{"compound": "LuCoSi", "space_group": "P4/nmm", "method": "DFT (PBEsol)", "unit cell dimension a [Å]": 3.830, "lattice parameter c [Å]": 6.479, "density ρ [g/cm3]": 9.154, "average distance from each atom to its closest neighbor [Å]": 2.481}
{"compound": "Ga2Al5As4Sb3", "space_group": "R3m", "method": "r2SCAN meta-GGA", "unit cell dimension a [Å]": 4.163, "lattice parameter c [Å]": 71.41, "density ρ [g/cm3]": 4.366, "average distance from each atom to its closest neighbor [Å]": 2.510}
{"compound": "rhombohedral RuTi", "space_group": "R-3m", "method": "r2SCAN meta-GGA", "unit cell dimension a [Å]": 4.338, "lattice parameter c [Å]": 5.321, "density ρ [g/cm3]": 8.555, "average distance from each atom to its closest neighbor [Å]": 2.657, "average nearest-neighbor distance around Ti (CN = 8) [Å]": 2.658}
{"compound": "monoclinic PdNb2S4Se2", "space_group": "C2/m", "system": "+0.5% [010] uniaxial strain", "method": "r²SCAN+D3(BJ)", "unit cell dimension a [Å]": 12.13, "b [Å]": 3.317, "lattice parameter c [Å]": 9.945, "density ρ [g/cm3]": 5.287, "average distance from each atom to its closest neighbor [Å]": 2.426, "min. Nb–1NN distance [Å]": 2.478}
{"compound": "monoclinic LiLu2RuO6", "space_group": "P2_1/c", "method": "HSE06 hybrid DFT", "unit cell dimension a [Å]": 5.195, "b [Å]": 5.571, "lattice parameter c [Å]": 9.073, "density ρ [g/cm3]": 8.402, "average distance from each atom to its closest neighbor [Å]": 1.999, "lattice angle β of the conventional cell [deg]": 123.5}
{"compound": "La3Zn2", "space_group": "I4/mmm", "method": "r2SCAN meta-GGA", "unit cell dimension a [Å]": 3.819, "lattice parameter c [Å]": 19.72, "density ρ [g/cm3]": 6.323, "average distance from each atom to its closest neighbor [Å]": 3.210, "average nearest-neighbor distance around Zn (CN = 8) [Å]": 3.227}
{"compound": "rhombohedral Al2PSb", "space_group": "R3m", "system": "+2.25% [0001] uniaxial strain", "method": "HSE06 hybrid DFT", "unit cell dimension a [Å]": 4.091, "lattice parameter c [Å]": 41.40, "density ρ [g/cm3]": 3.432, "average distance from each atom to its closest neighbor [Å]": 2.483, "min. Al–1NN distance [Å]": 2.400, "first-shell Al bond distance (max.) [Å]": 2.695}
{"compound": "rhombohedral MgZn3S2Se2", "space_group": "R3m", "system": "-1% [0001] uniaxial strain", "method": "r2SCAN meta-GGA", "unit cell dimension a [Å]": 3.956, "lattice parameter c [Å]": 38.59, "density ρ [g/cm3]": 4.213, "average distance from each atom to its closest neighbor [Å]": 2.395, "min. S–1NN distance [Å]": 2.325, "first-shell S bond distance (max.) [Å]": 2.439}
{"compound": "orthorhombic Na2PtSe2", "space_group": "Cmc2_1", "method": "HSE06 hybrid DFT", "unit cell dimension a [Å]": 3.703, "b [Å]": 10.81, "lattice parameter c [Å]": 11.38, "density ρ [g/cm3]": 5.813, "average distance from each atom to its closest neighbor [Å]": 2.675, "min. Pt–1NN distance [Å]": 2.470}
{"compound": "orthorhombic Cd2STe", "space_group": "Pmn2_1", "system": "at a pressure of 1.5 GPa", "method": "HSE06 hybrid DFT", "unit cell dimension a [Å]": 4.354, "b [Å]": 8.757, "lattice parameter c [Å]": 6.110, "density ρ [g/cm3]": 5.481, "average distance from each atom to its closest neighbor [Å]": 2.597, "min. Cd–1NN distance [Å]": 2.526}
{"compound": "tetragonal Ca2NiAuN", "space_group": "P4/mmm", "method": "r2SCAN meta-GGA", "unit cell dimension a [Å]": 4.996, "lattice parameter c [Å]": 3.580, "density ρ [g/cm3]": 6.500, "average distance from each atom to its closest neighbor [Å]": 2.330}
{"compound": "triclinic HfSe2Cl2", "space_group": "P-1", "method": "r²SCAN+D3(BJ)", "unit cell dimension a [Å]": 6.425, "b [Å]": 6.851, "lattice parameter c [Å]": 7.158, "density ρ [g/cm3]": 5.369, "average distance from each atom to its closest neighbor [Å]": 2.454, "average nearest-neighbor distance around Cl (CN = 2) [Å]": 2.594}
{"compound": "trigonal GaAl2BP4", "space_group": "P3m1", "method": "DFT (PBEsol)", "unit cell dimension a [Å]": 3.680, "lattice parameter c [Å]": 12.34, "density ρ [g/cm3]": 2.966, "average distance from each atom to its closest neighbor [Å]": 2.212, "min. P–1NN distance [Å]": 1.981, "first-shell P bond distance (max.) [Å]": 2.381}
{"compound": "Sc2Ni2Ge", "space_group": "Immm", "method": "r2SCAN meta-GGA", "unit cell dimension a [Å]": 4.012, "b [Å]": 5.035, "lattice parameter c [Å]": 7.744, "density ρ [g/cm3]": 5.943, "average distance from each atom to its closest neighbor [Å]": 2.502, "min. Ni–1NN distance [Å]": 2.363}
{"compound": "Y2In2S", "space_group": "R-3m", "system": "+2% biaxial strain in the (0001) plane", "method": "r2SCAN meta-GGA", "unit cell dimension a [Å]": 3.815, "lattice parameter c [Å]": 32.43, "density ρ [g/cm3]": 5.356, "average distance from each atom to its closest neighbor [Å]": 2.755, "min. Y–1NN distance [Å]": 2.720, "first-shell Y bond distance (max.) [Å]": 2.720}
{"compound": "cubic HfPtNiZn", "space_group": "F-43m", "method": "r2SCAN meta-GGA", "unit cell dimension a [Å]": 6.222, "density ρ [g/cm3]": 13.72, "average distance from each atom to its closest neighbor [Å]": 2.694, "min. Ni–1NN distance [Å]": 2.694, "first-shell Ni bond distance (max.) [Å]": 2.694}